DFT results

r²SCAN predicts that SrAg4In4 (I4/m) has a states at the Fermi level per eV per atom of its element (Sr 4d) of 0.48, a states at the Fermi level per eV per atom of its element (Ag 4d) of 0.036, a states at the Fermi level per eV per atom of its element (In 5s) of 0.090 and a states at the Fermi level per eV per atom of its element (In 5p) of 0.35.
r²SCAN gives Sr2CuSn6 (Amm2) a states at the Fermi level per eV per atom of its element (Sr 4d) of 0.37, a states at the Fermi level per eV per atom of its element (Cu 3d) of 0.078, a states at the Fermi level per eV per atom of its element (Sn 5s) of 0.038 and a states at the Fermi level per eV per atom of its element (Sn 5p) of 0.35.